r²SCAN run on the coincidence interface of Ru(0001) with N-terminated TiN(111), matched at 16:13 surface cells, rotated by 13.9°, TiN strained by 0.3% and 0.3% (remark: an idealized interface) finished: shortest Ru-N distance across the interface = 2.00 Å, shortest Ru-Ti distance across the interface = 2.84 Å